Compound  Symmetry  Theory  Remark  Result  expt.
Sc-Co-Ru compound Sc2CoRu  P4/mmm  r2SCAN  metallic, and in good metals electrons carry most of the heat  Wiedemann–Franz estimate of κe at T = 300 K 160 W/(m·K); K/G 1.95; longitudinal wave speed cL 5.55 km s⁻¹; S-wave velocity VS 3.06 km s⁻¹; average sound speed v_avg 3.41 km s⁻¹; Debye temperature 403 K; minimum lattice contribution to the thermal conductivity 1.0 W/(m·K)  -
Rh-Pt-Al compound RhPt2Al4  R-3m  r2SCAN  metallic, and in good metals electrons carry most of the heat  Wiedemann–Franz estimate of κe at T = 300 K 160 W/(m·K); K/G 1.86; longitudinal wave speed cL 5.68 km s⁻¹; S-wave velocity VS 3.18 km s⁻¹; average sound speed v_avg 3.54 km s⁻¹; Debye temperature 426 K; minimum lattice contribution to the thermal conductivity 1.1 W/(m·K)  -
W2Pd3Pt  Pmm2  r2SCAN  metallic, and in good metals electrons carry most of the heat  electronic thermal conductivity at 300 K from the Wiedemann–Franz law (PBEsol) 42 W/(m·K); K/G 2.23; longitudinal wave speed cL 5.19 km s⁻¹; S-wave velocity VS 2.75 km s⁻¹; average sound speed v_avg 3.07 km s⁻¹; Debye temperature 372 K; minimum lattice contribution to the thermal conductivity 0.98 W/(m·K)  -
Nb2SnC MAX phase  P63/mmc  r2SCAN  metallic, and in good metals electrons carry most of the heat  Wiedemann–Franz estimate of κe at T = 300 K 42 W/(m·K); K/G 2.04; longitudinal wave speed cL 5.85 km s⁻¹; S-wave velocity VS 3.18 km s⁻¹; average sound speed v_avg 3.55 km s⁻¹; Debye temperature 420 K; minimum lattice contribution to the thermal conductivity 1.1 W/(m·K)  Debye temperature 380 K (211 MAX phase, calorimetric)
Ti3NbIr2  Cmmm  r2SCAN  metallic, and in good metals electrons carry most of the heat  Wiedemann–Franz estimate of κe at T = 300 K 41 W/(m·K); K/G 2.16; longitudinal wave speed cL 5.49 km s⁻¹; S-wave velocity VS 2.93 km s⁻¹; average sound speed v_avg 3.28 km s⁻¹; Debye temperature 393 K; minimum lattice contribution to the thermal conductivity 1.0 W/(m·K)  -
SmOs4B4 (samarium osmium boride)  P4_2/n  r2SCAN  metallic, and in good metals electrons carry most of the heat  Wiedemann–Franz estimate of κe at T = 300 K 3.3 W/(m·K); K/G 2.63; longitudinal wave speed cL 5.45 km s⁻¹; S-wave velocity VS 2.74 km s⁻¹; average sound speed v_avg 3.07 km s⁻¹; Debye temperature 392 K; minimum lattice contribution to the thermal conductivity 1.1 W/(m·K)  -
NiAsSe  P213  r2SCAN  metallic, and in good metals electrons carry most of the heat  Wiedemann–Franz estimate of κe at T = 300 K 32 W/(m·K); K/G 1.78; longitudinal wave speed cL 5.20 km s⁻¹; S-wave velocity VS 2.94 km s⁻¹; average sound speed v_avg 3.27 km s⁻¹; Debye temperature 382 K; minimum lattice contribution to the thermal conductivity 0.95 W/(m·K)  -
N3 O1 Ti4  Pm-3m  r2SCAN  metallic, and in good metals electrons carry most of the heat  Wiedemann–Franz estimate of κe at T = 300 K 26 W/(m·K); K/G 1.60; longitudinal wave speed cL 9.77 km s⁻¹; S-wave velocity VS 5.70 km s⁻¹; average sound speed v_avg 6.32 km s⁻¹; Debye temperature 889 K; minimum lattice contribution to the thermal conductivity 2.6 W/(m·K)  -
Zr-Ta-Ni compound Zr3TaNi2  Fmm2  r2SCAN  metallic, and in good metals electrons carry most of the heat  Wiedemann–Franz estimate of κe at T = 300 K 11 W/(m·K); K/G 4.74; longitudinal wave speed cL 4.54 km s⁻¹; S-wave velocity VS 1.84 km s⁻¹; average sound speed v_avg 2.09 km s⁻¹; Debye temperature 240 K; minimum lattice contribution to the thermal conductivity 0.68 W/(m·K)  -
Ti-Mo-Ni compound Ti2MoNi  Fm-3m  r2SCAN  metallic, and in good metals electrons carry most of the heat  Wiedemann–Franz estimate of κe at T = 300 K 60 W/(m·K); K/G 2.15; longitudinal wave speed cL 6.34 km s⁻¹; S-wave velocity VS 3.39 km s⁻¹; average sound speed v_avg 3.79 km s⁻¹; Debye temperature 464 K; minimum lattice contribution to the thermal conductivity 1.2 W/(m·K)  -
Ta4NiP  P4/mcc  r2SCAN  metallic, and in good metals electrons carry most of the heat  Wiedemann–Franz estimate of κe at T = 300 K 13 W/(m·K); K/G 1.89; longitudinal wave speed cL 5.24 km s⁻¹; S-wave velocity VS 2.91 km s⁻¹; average sound speed v_avg 3.25 km s⁻¹; Debye temperature 388 K; minimum lattice contribution to the thermal conductivity 0.99 W/(m·K)  -
C15b Laves phase MgCu4Sn  -  r2SCAN  metallic, and in good metals electrons carry most of the heat  Wiedemann–Franz estimate of κe at T = 300 K 76 W/(m·K); K/G 1.80; longitudinal wave speed cL 5.12 km s⁻¹; S-wave velocity VS 2.89 km s⁻¹; average sound speed v_avg 3.22 km s⁻¹; Debye temperature 395 K; minimum lattice contribution to the thermal conductivity 1.0 W/(m·K)  -
CaLaAl2Si2 (calcium lanthanum aluminum silicide)  P-3m1  r2SCAN  metallic, and in good metals electrons carry most of the heat  Wiedemann–Franz estimate of κe at T = 300 K 13 W/(m·K); K/G 1.35; longitudinal wave speed cL 6.17 km s⁻¹; S-wave velocity VS 3.77 km s⁻¹; average sound speed v_avg 4.16 km s⁻¹; Debye temperature 437 K; minimum lattice contribution to the thermal conductivity 0.95 W/(m·K)  -
Ca-Ni-Au compound CaNiAu  Imma  r2SCAN  metallic, and in good metals electrons carry most of the heat  Wiedemann–Franz estimate of κe at T = 300 K 42 W/(m·K); K/G 2.60; longitudinal wave speed cL 4.05 km s⁻¹; S-wave velocity VS 2.04 km s⁻¹; average sound speed v_avg 2.29 km s⁻¹; Debye temperature 260 K; minimum lattice contribution to the thermal conductivity 0.66 W/(m·K)  -
LaLuO2 (lanthanum lutetium oxide)  R-3m  r2SCAN  metallic, and in good metals electrons carry most of the heat  electronic thermal conductivity at 300 K from the Wiedemann–Franz law (PBEsol) 49 W/(m·K); K/G 1.35; longitudinal wave speed cL 5.20 km s⁻¹; S-wave velocity VS 3.18 km s⁻¹; average sound speed v_avg 3.51 km s⁻¹; Debye temperature 423 K; minimum lattice contribution to the thermal conductivity 1.1 W/(m·K)  -
B2 YAl  -  r2SCAN  metallic, and in good metals electrons carry most of the heat  Wiedemann–Franz estimate of κe at T = 300 K 33 W/(m·K); K/G 1.73; longitudinal wave speed cL 5.33 km s⁻¹; S-wave velocity VS 3.05 km s⁻¹; average sound speed v_avg 3.38 km s⁻¹; Debye temperature 352 K; minimum lattice contribution to the thermal conductivity 0.78 W/(m·K)  -
Fe-Pd compound FePd5  Cmmm  r2SCAN  metallic, and in good metals electrons carry most of the heat  electronic thermal conductivity at 300 K from the Wiedemann–Franz law (PBEsol) 140 W/(m·K); K/G 2.80; longitudinal wave speed cL 4.95 km s⁻¹; S-wave velocity VS 2.43 km s⁻¹; average sound speed v_avg 2.73 km s⁻¹; Debye temperature 333 K; minimum lattice contribution to the thermal conductivity 0.92 W/(m·K)  -
Y-Pd-Sn compound Y2PdSn3  Cm  r2SCAN  metallic, and in good metals electrons carry most of the heat  Wiedemann–Franz estimate of κe at T = 300 K 7.6 W/(m·K); K/G 2.94; longitudinal wave speed cL 3.92 km s⁻¹; S-wave velocity VS 1.90 km s⁻¹; average sound speed v_avg 2.13 km s⁻¹; Debye temperature 219 K; minimum lattice contribution to the thermal conductivity 0.51 W/(m·K)  -
Nb-Mo-Rh compound Nb3Mo2Rh  P4/mmm  r2SCAN  metallic, and in good metals electrons carry most of the heat  Wiedemann–Franz estimate of κe at T = 300 K 32 W/(m·K); K/G 3.28; longitudinal wave speed cL 5.74 km s⁻¹; S-wave velocity VS 2.67 km s⁻¹; average sound speed v_avg 3.01 km s⁻¹; Debye temperature 352 K; minimum lattice contribution to the thermal conductivity 0.95 W/(m·K)  -
Ti2GaN (titanium gallium nitride)  R-3m  r2SCAN  metallic, and in good metals electrons carry most of the heat  Wiedemann–Franz estimate of κe at T = 300 K 31 W/(m·K); K/G 1.60; longitudinal wave speed cL 7.31 km s⁻¹; S-wave velocity VS 4.27 km s⁻¹; average sound speed v_avg 4.74 km s⁻¹; Debye temperature 601 K; minimum lattice contribution to the thermal conductivity 1.6 W/(m·K)  -
PrNiGe  Pnma  r2SCAN  metallic, and in good metals electrons carry most of the heat  Wiedemann–Franz estimate of κe at T = 300 K 6.0 W/(m·K); K/G 1.85; longitudinal wave speed cL 3.95 km s⁻¹; S-wave velocity VS 2.21 km s⁻¹; average sound speed v_avg 2.46 km s⁻¹; Debye temperature 273 K; minimum lattice contribution to the thermal conductivity 0.65 W/(m·K)  -
PrAl2Si2 (praseodymium aluminum silicide)  P-3m1  r2SCAN  metallic, and in good metals electrons carry most of the heat  Wiedemann–Franz estimate of κe at T = 300 K 40 W/(m·K); K/G 1.80; longitudinal wave speed cL 5.96 km s⁻¹; S-wave velocity VS 3.37 km s⁻¹; average sound speed v_avg 3.75 km s⁻¹; Debye temperature 402 K; minimum lattice contribution to the thermal conductivity 0.92 W/(m·K)  -
Ti3CAs  Cmcm  r2SCAN  metallic, and in good metals electrons carry most of the heat  Wiedemann–Franz estimate of κe at T = 300 K 22 W/(m·K); K/G 1.54; longitudinal wave speed cL 7.60 km s⁻¹; S-wave velocity VS 4.48 km s⁻¹; average sound speed v_avg 4.97 km s⁻¹; Debye temperature 618 K; minimum lattice contribution to the thermal conductivity 1.6 W/(m·K)  -
Zr3B4 (zirconium boride)  Immm  r2SCAN  metallic, and in good metals electrons carry most of the heat  Wiedemann–Franz estimate of κe at T = 300 K 36 W/(m·K); K/G 1.16; longitudinal wave speed cL 8.26 km s⁻¹; S-wave velocity VS 5.23 km s⁻¹; average sound speed v_avg 5.75 km s⁻¹; Debye temperature 745 K; minimum lattice contribution to the thermal conductivity 2.0 W/(m·K)  -
Ni3Au2Sn2  R-3m  r2SCAN  metallic, and in good metals electrons carry most of the heat  Wiedemann–Franz estimate of κe at T = 300 K 57 W/(m·K); K/G 3.93; longitudinal wave speed cL 3.96 km s⁻¹; S-wave velocity VS 1.73 km s⁻¹; average sound speed v_avg 1.95 km s⁻¹; Debye temperature 232 K; minimum lattice contribution to the thermal conductivity 0.66 W/(m·K)  -
Y2MgAl  Fm-3m  r2SCAN  metallic, and in good metals electrons carry most of the heat  Wiedemann–Franz estimate of κe at T = 300 K 24 W/(m·K); K/G 1.44; longitudinal wave speed cL 5.37 km s⁻¹; S-wave velocity VS 3.23 km s⁻¹; average sound speed v_avg 3.57 km s⁻¹; Debye temperature 363 K; minimum lattice contribution to the thermal conductivity 0.77 W/(m·K)  -
ScMgCu2  Fm-3m  r2SCAN  metallic, and in good metals electrons carry most of the heat  Wiedemann–Franz estimate of κe at T = 300 K 54 W/(m·K); K/G 2.05; longitudinal wave speed cL 5.33 km s⁻¹; S-wave velocity VS 2.89 km s⁻¹; average sound speed v_avg 3.23 km s⁻¹; Debye temperature 382 K; minimum lattice contribution to the thermal conductivity 0.97 W/(m·K)  -
Li-Ag-Sn compound Li2AgSn2  I4_1/amd  r2SCAN  metallic, and in good metals electrons carry most of the heat  Wiedemann–Franz estimate of κe at T = 300 K 46 W/(m·K); K/G 2.08; longitudinal wave speed cL 3.73 km s⁻¹; S-wave velocity VS 2.02 km s⁻¹; average sound speed v_avg 2.25 km s⁻¹; Debye temperature 243 K; minimum lattice contribution to the thermal conductivity 0.57 W/(m·K)  -
As1 Ca1 Ge1 Ru2  I4mm  r2SCAN  metallic, and in good metals electrons carry most of the heat  Wiedemann–Franz estimate of κe at T = 300 K 24 W/(m·K); K/G 1.86; longitudinal wave speed cL 5.22 km s⁻¹; S-wave velocity VS 2.92 km s⁻¹; average sound speed v_avg 3.25 km s⁻¹; Debye temperature 370 K; minimum lattice contribution to the thermal conductivity 0.90 W/(m·K)  -
Y3RhIn5  P-62m  r2SCAN  metallic, and in good metals electrons carry most of the heat  Wiedemann–Franz estimate of κe at T = 300 K 27 W/(m·K); K/G 1.62; longitudinal wave speed cL 4.38 km s⁻¹; S-wave velocity VS 2.55 km s⁻¹; average sound speed v_avg 2.83 km s⁻¹; Debye temperature 292 K; minimum lattice contribution to the thermal conductivity 0.63 W/(m·K)  -
Ir-Pd-In compound IrPd3In4  P4/mmm  r2SCAN  metallic, and in good metals electrons carry most of the heat  Wiedemann–Franz estimate of κe at T = 300 K 60 W/(m·K); K/G 3.56; longitudinal wave speed cL 4.18 km s⁻¹; S-wave velocity VS 1.89 km s⁻¹; average sound speed v_avg 2.13 km s⁻¹; Debye temperature 245 K; minimum lattice contribution to the thermal conductivity 0.66 W/(m·K)  -
Ag-Au-In compound Ag2AuIn  I-4m2  r2SCAN  metallic, and in good metals electrons carry most of the heat  Wiedemann–Franz estimate of κe at T = 300 K 120 W/(m·K); K/G 4.79; longitudinal wave speed cL 3.33 km s⁻¹; S-wave velocity VS 1.35 km s⁻¹; average sound speed v_avg 1.52 km s⁻¹; Debye temperature 172 K; minimum lattice contribution to the thermal conductivity 0.48 W/(m·K)  -